Simulation summary

HfS2O6 in P-3m1; SevenNet-l3i5+D3(BJ) (machine-learned potential); lowest zone-center optical phonon frequency (negative if imaginary) -56.99 cm⁻¹
rhombohedral Y₂SSe₂ in R3m, rhombohedral; rev-vdW-DF2; lowest zone-center optical phonon frequency (negative if imaginary) 60.10 cm⁻¹
tetragonal Cr-Rh-Co-Al compound CrRh₄CoAl₂ in P4/mmm, tetragonal; SevenNet-l3i5 (machine-learned potential); lowest zone-center optical phonon frequency (negative if imaginary) 94.22 cm⁻¹
trigonal Cd₈S₅Se₂Te in P3m1, trigonal; Stillinger-Weber (force field); lowest zone-center optical phonon frequency (negative if imaginary) 28.23 cm⁻¹
orthorhombic nickel cobalt selenide (NiCoSe₃) in Cmc2₁, orthorhombic; PET-OMat-S (machine-learned potential); lowest zone-center optical phonon frequency (negative if imaginary) 60.43 cm⁻¹
RuPd4IrSi3 in Amm2; MACE-MPA-0 (machine-learned potential); lowest zone-center optical phonon frequency (negative if imaginary) 52.52 cm⁻¹
rhombohedral Rh-Co compound Rh₃Co₂ in R3̄m, rhombohedral; MACE-MPA-0 (machine-learned potential); lowest zone-center optical phonon frequency (negative if imaginary) 81.00 cm⁻¹
tetragonal Gd₄BiSbC₄ in P4/mmm, tetragonal; DFT (r2SCAN); lowest zone-center optical phonon frequency (negative if imaginary) -405.9 cm⁻¹
tetragonal Pt-Ni-Hg compound Pt₄NiHg in P4/mmm, tetragonal; DFT (PBEsol); lowest zone-center optical phonon frequency (negative if imaginary) 52.65 cm⁻¹
monoclinic C₁₄H₁₀N₂ in P2₁/c, monoclinic, under 0.5 GPa; HSE06+D3(BJ); lowest zone-center optical phonon frequency (negative if imaginary) 55.99 cm⁻¹
monoclinic Ga₄AlBP₄Sb₂ in Cm, monoclinic; SevenNet-l3i5 (machine-learned potential); lowest zone-center optical phonon frequency (negative if imaginary) 70.22 cm⁻¹
InAl2P2As in P3m1; PET-MAD-S 1.6 (machine-learned potential); lowest zone-center optical phonon frequency (negative if imaginary) 35.51 cm⁻¹